Task: estimate the DFT (r2SCAN) result for Co4AlIn2Ge in Pmmm.
Answer: mean In–neighbor distance (14 nearest neighbors) 2.767 angstrom

Q: What does DFT (r2SCAN) give for InAl2Co4Ge in #47?
A: The mean In–neighbor distance (14 nearest neighbors) is 2.746 angstrom.